We ran DFT (r2SCAN) on Ba2PdCu2 intermetallic in C2/m and found that its hyperbolic bandwidth is 0.00 eV and its average interband ε₂ between 800 and 2500 nm is 23. We ran r²SCAN+rVV10 on Ba2Bi intermetallic in Pnma and found that its principal component of the electric field gradient at the bismuth site is 10.3 ×10²¹ V/m², its η_Q(Bi) is 0.15, its modulus of the bismuth nuclear quadrupole coupling e²Qq/h is 105 MHz and its highest ν_NQR(Bi) is 17.5 MHz. When Ba6Au2HI3 in C2/m is calculated with r²SCAN+rVV10, the 5p orbital population per I atom (occupied states) is 5.7 and the occupied I 5p band centre relative to E_F is -5.00 eV. We ran DFT (r2SCAN) on TiV5Mn4 intermetallic in P4/mmm and found that its saturation magnetic polarisation J_s is 0.096 T and its spin polarization at the Fermi level is -5 %.